Compound & Space group & Case & Functional & Remark & Result & experiment \\
\hline
BaSrTi2O6 & Imm2 & - & MACE-MPA-0 (machine-learned potential) & - & V/N 13 Å³ per atom & - \\
Ag & - & (0001) film, ~7 Å thick, outermost Ag replaced by Cu & PBEsol & doubtful & electronic DOS in a window of about ±0.2 eV centered on the Fermi energy 0.351 states/eV per atom & - \\
In4GaSb5 & Imm2 & - & rSCAN & doubtful: it includes the strain energy of another functional's geometry & formation enthalpy -0.2 eV/atom & - \\
cubic RbF & Fm-3m & - & HSE06@PBE & - & computed minimum direct band gap 8.375 eV & band gap 10.3 eV (rock salt, mostly low-temperature values) \\
rhombohedral ordered Ge$_{0.375}$Si$_{0.625}$ & R3m & Si$_{Ge}^{0}$ (site 3 of 3), Si-rich case, periodic cell with 32 atoms & r2SCAN & doubtful: it includes the strain energy of another functional's geometry & E$_{form}$ 0.1 eV & - \\
monoclinic Y$_3$Sc$_2$InN$_6$ & Cm & - & PBEsol & - & Sc–neighbour distance averaged over the 6 closest atoms 2.303 Å & - \\
hexagonal HfReSi & P-62m & - & r2SCAN & - & electronic DOS in a window of about ±0.4 eV centered on the Fermi energy 0.263 states/eV per atom & - \\
HfZrO4 & Cmmm & neutral O vacancy (next to 2 Hf and 1 Zr), 24-atom cell & PBEsol & - & computed maximum gap around the Fermi energy 2.410 eV; computed gap between the highest occupied and lowest unoccupied levels 0.674 eV & - \\